formula  symmetry  functional  result
La2Pd4Sn3Sb  P-4m2  DFT-r2SCAN  ρλ along the worst axis 26.5 ×10⁻¹⁶ Ω m²
Ag6SbF12  R-3  DFT-r2SCAN  total spin magnetization with SOC 0.96 μB per formula unit
LaAuIn5  P4/mmm  DFT-r2SCAN  formation energy per atom -0.45 eV/atom
KIn2TiBr6  P-1  r²SCAN+U+rVV10  magnitude of the In quadrupole coupling constant 52.2 MHz; max. NQR freq. (In) 8.62 MHz; Vzz(Ti) 7.44 ×10²¹ V/m²; asymmetry parameter of the electric field gradient at Ti 0.11; magnitude of the Ti quadrupole coupling constant 44.4 MHz; max. NQR freq. (Ti) 9.51 MHz
Rb4Np3SbTe8  R-3m  r²SCAN+rVV10  distance to the convex hull 6 meV/atom; cohesive energy (E_coh) 3.78 eV/atom; density 5.93 g/cm^3; energy of formation including the spin-orbit interaction -1.174 eV/atom
NaB(OH)4  P21/c  r²SCAN+rVV10  Vzz(Na) -0.64 ×10²¹ V/m²; asymmetry parameter of the electric field gradient at Na 0.78; magnitude of the Na quadrupole coupling constant 1.60 MHz; max. NQR freq. (Na) 0.879 MHz; Vzz(B) -0.198 ×10²¹ V/m²; asymmetry parameter of the electric field gradient at B 0.85
CsNaPuCl6  P-31c  r²SCAN+U  magnitude of the Pu spin magnetic moment with spin-orbit coupling 3.68 μB; total spin magnetization with SOC 3.86 μB per formula unit
CsLaSn2Br8  P-1  r²SCAN+rVV10  Vzz(Cs) -8.29 ×10²¹ V/m²; asymmetry parameter of the electric field gradient at Cs 0.90; magnitude of the Cs quadrupole coupling constant 0.687 MHz; max. NQR freq. (Cs) 0.134 MHz; Vzz(La) 6.07 ×10²¹ V/m²; asymmetry parameter of the electric field gradient at La 0.16
TaNiB  Cmcm  DFT-r2SCAN  average interband ε₂ between 800 and 2500 nm 31
BaCaFe4O7  Cc  r²SCAN+U  avg. Bader vol. (Ba) 24.7 Å3; avg. Bader vol. (Ca) 11.9 Å3; avg. Bader vol. (Fe) 10.5 Å3; avg. Bader vol. (O) 14.8 Å3
Ac2CoFeO6  P4/mmm  DFT-HSE06  calculated bandgap 2.80 eV
MgNiPdZn  I-4m2  DFT-r2SCAN  unscreened Drude plasma frequency ħω_p 6.43 eV; minimum Drude plasma frequency over polarization directions 5.44 eV; ħω of the lowest plasmon 11.25 eV; localised surface plasmon Q factor (−ε1/ε2) for 633 nm light 0.45; solar absorptance at zero transmittance 33 %; T_lum (film thickness 10 nm) 29 %
SrTiGe3  P63/mmc  DFT-r2SCAN  titanium 3d occupation number per atom 2.9; occupied Ti 3d band center relative to the Fermi level -1.23 eV; germanium 4s occupation number per atom 1.5; occupied Ge 4s band center relative to the Fermi level -8.10 eV; germanium 4p occupation number per atom 3.1; occupied Ge 4p band center relative to the Fermi level -2.21 eV
Ba2AlSnTe5  Cmc21  r²SCAN+rVV10  mean Bader charge on barium atoms 1.40 e; mean Bader charge on aluminum atoms 1.93 e; mean Bader charge on tin atoms 0.79 e; mean Bader charge on tellurium atoms -1.10 e
AuSbPo  C2/c  r²SCAN+rVV10  Fermi-level DOS including spin-orbit effects 0.16 per eV per atom
BaYCuTe3  P21/m  r²SCAN+rVV10  second-order elastic constant C11 52.2 GPa; second-order elastic constant C12 30.4 GPa; second-order elastic constant C13 26.9 GPa; second-order elastic constant C22 84.1 GPa; second-order elastic constant C23 18.3 GPa; second-order elastic constant C33 68.4 GPa
Ba2LaS3  C2/m  r²SCAN+rVV10  real part of the dielectric function at 633 nm 1.8; imaginary relative permittivity (2nk) at 633 nm 0.99
Rh3Si7  Im-3m  DFT-r2SCAN  real part of the dielectric function at 633 nm 22; imaginary relative permittivity (2nk) at 633 nm 16
NdOs2B2  Fddd  DFT-r2SCAN  interband contribution to ε2 at 3 eV 13; interband contribution to ε2 at 5 eV 9.2
C24H22CuN4O10S2  P-1  r²SCAN+rVV10  carbon 2p occupation number per atom 2.7; occupied C 2p band center relative to the valence band maximum -5.22 eV; oxygen 2p occupation number per atom 4.9; occupied O 2p band center relative to the valence band maximum -3.78 eV; sulfur 3p occupation number per atom 1.5; occupied S 3p band center relative to the valence band maximum -7.05 eV
LaMn2O5  Pbam  r²SCAN+U  total magnetic moment per atom 0.00 μB/atom
LiMnTiO4  C2/c  r²SCAN+U shifted to the HSE06 gap  refractive index (589 nm, nearly ⊥ ab plane) 2.05; refractive index at 589 nm in a direction 6° from the a axis 2.25; index of refraction along b at a wavelength of 589 nm 2.31
Bi2OSF2  Pmc21  r²SCAN+rVV10 shifted to the HSE06 gap  threshold energy for direct absorption of 1 per micrometer 3.40 eV; calculated absorption onset relative to the band gap 0.03 eV; threshold energy for direct absorption of 10 per micrometer 4.10 eV; direct absorption coefficient at 589 nm 0.00 per μm; photovoltaic efficiency limit of a 0.5 μm film from direct optical transitions 1.6 %
CeAsP4  P21/m  DFT-HSE06  calculated direct band gap 1.41 eV